compound	system	theory	remark	unrelaxed trap level (+1 → 0, initial-state geometry) above the valence band top of amorphous InGaZn<sub>4</sub>O<sub>7</sub> [eV]	structural relaxation energy after vertical charging, q = +1 to q = 0 [eV]	unrelaxed trap level (0 → +1, initial-state geometry) above the valence band top of amorphous InGaZn<sub>4</sub>O<sub>7</sub> [eV]	structural relaxation energy after vertical charging, q = 0 to q = +1 [eV]	mass-weighted distortion ΔQ (+1/0) [amu^½ Å]
O interstitial near the amorphous Al<sub>2</sub>O<sub>3</sub>/amorphous InGaZn<sub>4</sub>O<sub>7</sub> interface	7.0 Å into the amorphous InGaZn4O7 from interface 2, bonded to 1 In + 3 Zn at charge +2, bonded to 1 Ga + 2 In + 1 Zn at charge -2	HSE06	one site in one model; the glass itself may hold the carrier; the defect moves or rebonds away from this site; this method missed its lab check; includes rebonding	2.58	1.66	-0.02	0.94	5.4
oxygen vacancy (V_O) close to the interface between amorphous HfO<sub>2</sub> and amorphous InGaZn<sub>4</sub>O<sub>7</sub>	5.5 Å into the amorphous InGaZn4O7 from interface 1, at a site bonded to 1 In + 3 Zn	HSE06	one site in one model; a metastable level; the glass itself may hold the carrier; not converged with the cell's size; this method missed its lab check; includes rebonding	3.13	0.99	0.63	1.51	18.6